thermal atomic layer deposition of Cu on Cu(111) using [CuCl]3 and N2H4, doses: 10 Pa for 2 s then 100 Pa for 10 s, with 5 s purges
functional: a mean-field microkinetic model on optB88-vdW//rev-vdW-DF2 (worse than guessing on published processes)
remark: this model missed its lab check; growth may be false or begin too cold, as the functionals may put it too far downhill; self-limited growth
net Cu deposition per ALD cycle at 300 °C: 2.7 atoms/nm²
net Cu deposition per ALD cycle at 400 °C: 7.6 atoms/nm²

ScGe2 (space group Cmcm)
functional: RPBE + Boltzmann transport
remark: the same calculation in r2SCAN missed its lab check
electron-phonon resistivity at 295 K along [100]: 21.0 uOhm cm
phonon-limited electrical resistivity along b at 295 K: 29.3 uOhm cm
electron-phonon resistivity at 295 K along [001]: 14.1 uOhm cm
phonon-limited electrical resistivity at 295 K, averaged over directions: 19.6 uOhm cm

Rh_4 cluster on uncovered β-Si3N4(0001), no reaction with the surface
functional: HSE06+D3(BJ)//r2SCAN+rVV10
remark: the same calculation in r2SCAN+rVV10 missed its lab check; the program warned about an electronic state; the surface is metastable, as it has a lower form
energy of the heaped or upright form less the flat-lying form: 1.24 eV

gas-phase dissociative electron attachment e⁻ + TaEt → Ta⁻ + C2H5
functional: PBE0-D3(BJ)//ωB97X-D3(BJ)
remark: not checked against measurements; an atom's spin-orbit lowering may be too small
thermochemical threshold Eth(0 K): 2.19 eV

TiC (space group Fm-3m), dissolved Zn, rich limits set by the pure elements or spontaneous vacancies, ignoring other compounds
functional: PBEsol on r2SCAN geometries
remark: not checked against measurements
Q_int (equilibrium, Ti-rich, from the most stable site): 5.98 eV
Q_int (equilibrium, C-rich, from the most stable site): 5.32 eV

the reaction CHCHO* + O* → CHCO* + OH* on Mo(111)
functional: harmonic transition-state theory on optB88-vdW//rev-vdW-DF2
remark: the same calculation in rev-vdW-DF2 missed its lab check on barriers
log10 of the forward reaction rate per site in s⁻¹ at unit coverages and 200 °C: -3.1
log10 of the forward reaction rate per site in s⁻¹ at unit coverages and 300 °C: -0.4
log10 of the forward reaction rate per site in s⁻¹ at unit coverages and 400 °C: 1.6
log10 of the reverse rate constant in s⁻¹ at 300 °C, per site at unit coverages: 2.1

GaN, P_{N}–H_{i} complex, charge 0, spin 1/2, about Cs symmetry, nucleus: Ga with 3 N at 1.93 to 1.94 Å and 1 P at 2.27 Å, 3.95 Å from the atom with the most spin
functional: r2SCAN on HSE06 geometries
remark: this charge is never the stable one; the isotropic part lacks core polarization; in a test radical the isotropic part was over 25% off the all-electron value
Fermi contact term for ⁶⁹Ga: 689 MHz
b(⁶⁹Ga) (axial hf term, A∥ = a + 2b): 47.4 MHz

anatase TiO2 with 2 Sc for Ti and 2 Ta for Ti in 8 formula units, lowest arrangement found, stress-free
functional: DFT (LDA)
remark: the same calculation in r2SCAN+rVV10 missed its lab check; these methods wrongly put other TiO2 phases below rutile
total energy with respect to the rutile phase: -25.8 meV per formula unit

clean (001) surface of C54-type TiSi2, inhibitor layer of (dimethylamino)trimethylsilane (bound by SiMe3(NMe2) → SiC3H9* + C2H6N*), slab cell with a surface area of 1.57 nm²
functional: optB88-vdW//r2SCAN+rVV10
remark: r2SCAN+rVV10 missed its lab check on layers' densities and losses; its electronic state is in doubt; the slab has a lower form
saturation coverage θ_sat (filled until no sites remain or further molecules gain over 0.5 eV less than the first): 1.3 molecules per nm²

SiO2/Si(001) system with nitrogen incorporation, Si atom (bonded to 2 O at 1.62 to 1.64 Å and 2 N at 1.72 to 1.74 Å; 1.2 Å into the amorphous SiO2 from the interface) in a stack
functional: DFT-HSE06
remark: one small model of the interface
ground-state intrinsic atomic orbital charge q_IAO of Si: 1.66 e

reaction In(OH)2(g) + e⁻ → In(OH)⁺(g) + OH(g) + 2e⁻
functional: r2SCAN-D4//ωB97X-D3(BJ)
remark: not checked against measurements
thermochemical threshold Eth(0 K): 10.82 eV

wurtzite-type ZnO with magnesium substituted on 33.3% of the cation sites, (0001) film, +2% biaxial strain, Zn32Mg16O48 SQS cell, homogeneous polarization switching via the h-BN-like structure
functional: DFT-PBEsol
remark: the same calculation in r2SCAN+rVV10 missed its lab check; real films switch at far lower fields
theoretical intrinsic coercivity from the steepest slope of the polarization-reversal path, forward: 14.3 MV/cm
intrinsic switching field from the maximum slope of the energy path, backward: 14.3 MV/cm

the reaction CH3CHCH3* → CH3CHCH2* + H* on Al-terminated γ-TiAl(110)
functional: RPBE//rev-vdW-DF2
forward barrier Ea,fwd, referenced to the adsorbed reactant: 1.13 eV

transition state for the gas-phase protolysis reaction HfCl4 + H2O2 → Hf(OOH)Cl3 + HCl, via the spin-singlet route
functional: ωB97X-D3(BJ)
r_Hf–Cl (breaking bond): 2.71 angstrom
Mayer bond index of the breaking Hf···Cl bond: 0.44
r_H–O (breaking bond): 1.43 angstrom
Mayer bond index of the breaking H···O bond: 0.24
r(Hf–O) for the bond being formed: 2.15 angstrom
Mayer bond order of the incipient Hf···O bond: 0.91

clean (100) surface of TiN, surface N atom (bonded to 5 Ti, and to Hf of the adsorbate; 0.2 Å above the adsorbate-free surface's top heavy atom) beside intact adsorbed HfI4, θ = 0.86 nm⁻²
functional: r2SCAN+rVV10
minimum N–Ti bond length: 2.13 angstrom
longest N–Ti bond length: 2.23 angstrom
N(surface)-Hf(adsorbate) bond distance: 2.05 angstrom

Y,Ta-codoped polar orthorhombic ZrO2 (Pca2₁) with 3.12% Y and 3.12% Ta on the cation sites, σ = 0, single SQS configuration, Zr30YTaO64
functional: r2SCAN+rVV10
CN_eff(O): 3.4
average bond distance of O to its bonded neighbors: 2.143 angstrom

P21/c ZrO2, polar-phase (001) in-plane lattice, ε∥ = +2%, this phase in its lowest-energy epitaxial orientation
functional: r2SCAN+rVV10
Born effective charge Z* of Zr (average): 5.30 e
Born effective charge Z* of O (average): -2.65 e

Ti3Pt5 (space group Ibam), crystal structure from r2SCAN, cell edges a, c, b in order of increasing length
functional: LAK
G/A (ballistic) across (001): 0.354 ×10¹⁵ S/m²
G/A (ballistic) across (100): 0.411 ×10¹⁵ S/m²
G/A (ballistic) across (010): 0.300 ×10¹⁵ S/m²
G/A (ballistic) across (110): 0.395 ×10¹⁵ S/m²
G/A (ballistic) across (101): 0.394 ×10¹⁵ S/m²
G/A (ballistic) across (011): 0.348 ×10¹⁵ S/m²

(21-30)-plane 180° domain wall of wz-ZnSe, IDB* structure, kink-kink separation 2.5 cells, kink-mediated wall motion using the existing kinks, ε_biax = -3% (⊥ polar axis)
functional: HSE06 on r2SCAN+rVV10 geometries
remark: not checked against measurements
σDW: 177.8 mJ/m²
DW migration barrier (whole wall, one step): 95.2 mJ/m²

gas-phase reaction W(OiPr)6 → WH(OiPr)5 + Me2CO
functional: ωB97M(2)//PBE0-D3(BJ)
remark: not checked against measurements
ΔH(298 K) of reaction: 162.7 kJ mol⁻¹

reaction Ti(N(CH3)2)2Cl* + AlH(CH3)2Cl* → Ti(N(CH3)2)2(CH3)Cl* + AlH(CH3)Cl* on Al-terminated Al3Ti(110)
functional: rev-vdW-DF2
remark: this method missed its lab check
reaction barrier referenced to the separately adsorbed reactants: 0.87 eV

rutile TiO2 (space group P42/mnm), Al on Ti's site next to a vacancy of O, charge 0, spin 1/2, about C1 symmetry, nucleus: Ti with 6 O at 1.91 to 2.01 Å, 3.54 Å from the atom with the most spin
functional: r2SCAN on HSE06 geometries
remark: hardly checked against measurements for such a metal; the orbital term is left out, and may be large; in a test radical the isotropic part was over 25% off the all-electron value
⁴⁷Ti anisotropic hyperfine coupling b (A∥ = a + 2b): -0.61 MHz

Me2NNH2 adsorbed on hydroxylated α-Al2O3(0001), with 15.3 bridging OH per nm², coverage 0.73 per nm², intact
functional: r2SCAN+rVV10
remark: not checked against measurements
adsorbate binding energy Eb (more negative = stronger binding): -0.86 eV

4H-SiC (space group P63mc), Te migration by the vacancy mechanism, path: the lowest for long-range travel within one plane, on Si's site, paired with a vacancy of Si, charge +1
functional: DFT-r2SCAN
remark: a rival form or path lies close; not checked against measurements
pressure derivative of the migration barrier, dE_m/dP: 11.6 Å^3

ionizing collision of an electron with a free InCl3(PH3) molecule producing InCl2(PH3) + Cl⁺ + 2e
functional: PBE0-D3(BJ)//ωB97X-D3(BJ)
remark: not checked against measurements
thermochemical threshold Eth(0 K): 16.82 eV

isolated H⁰–V⁰ atom pair, lowest state identified, atoms colliding head-on, vs. initial relative kinetic energy
functional: scalar-relativistic LDA
remark: not checked against measurements
classical turning point at 1 eV: 1.086 angstrom
classical turning point at 3 eV: 1.004 angstrom
classical turning point at 10 eV: 0.836 angstrom
classical turning point at 30 eV: 0.637 angstrom
classical turning point at 100 eV: 0.4347 angstrom
classical turning point at 300 eV: 0.2799 angstrom

rock-salt Al0.75Sc0.25N with 12.5% Ge substitution and 4.17% compensating cation vacancies (both per cation site), σ = 0, single SQS configuration, Al28Sc12Ge6N48
functional: DFT (LDA)
remark: not checked against measurements
a-axis lattice parameter: 4.155 angstrom

Zr(NMe2)4 adsorbed on bare W(110), adsorbed without dissociation, 0.88/nm²
functional: r2SCAN+rVV10
remark: at best metastable, as a reacted form is lower in r2SCAN+rVV10
E_def,surf: 0.48 eV
molecular deformation energy on adsorption: 1.45 eV
interaction term of the adsorption energy, with adsorbate and surface in their deformed geometries: -6.05 eV
nonlocal dispersion contribution to the adsorption energy: -1.43 eV

single Li atom on freestanding monolayer h-BN with one N vacancy, adsorbed from below
functional: r2SCAN+rVV10
remark: this method missed its lab check
z − z_mid, with z_mid the mid-plane of the sheet: -1.77 angstrom

wurtzite AlN with Sc on 27.1% of the cation sites, (0001) film at 0% biaxial strain, one quasi-random Al35Sc13N48 cell, uniform polarization reversal through the layered hexagonal structure
functional: DFT-r2SCAN
Ps = ΔP/2 along the c axis: 116.5 μC/cm2

AlSb, point defect Si_{Al}
functional: DD-RSH-CAM
remark: a charge may not be stable; this method missed its lab check on levels
0–0 transition energy for hole capture starting from charge state 0: 1.42 eV
Franck–Condon shift for hole capture at charge 0: 0.15 eV
average phonon energy for hole capture in charge state 0: 30 meV
lower bound on the HR factor for hole capture at charge 0: 4.9
classical barrier for nonradiative hole capture in charge state 0: 2.77 eV
Eem (radiative h⁺ capture, initial charge 0): 1.27 eV

dimerized Si0.5Ge0.5(100)-(2×1) with all dimer atoms singly capped by hydrogen, etch step (*Si)GeH3 + *Si-H → *Si + *Si + GeH4(g) (GeH4 leaving, with a neighbour's H; once the site has reacted with 2 H2), surface Ge with pre-reaction bonds to H of 1.53, 1.53 and 1.54 Å and to Si of 2.39 Å, of which the 2.39 Å one breaks, lateral cell area 1.22 nm²
functional: r2SCAN+rVV10
remark: its k-points omit Γ, so the gap may be too wide; may include the relief of strain in an etched pit; one random arrangement of the alloy
slab HOMO energy vs. vacuum after reaction, with any gas-phase product removed: -5.16 eV
slab LUMO energy vs. vacuum after reaction, with any gas-phase product removed: -4.45 eV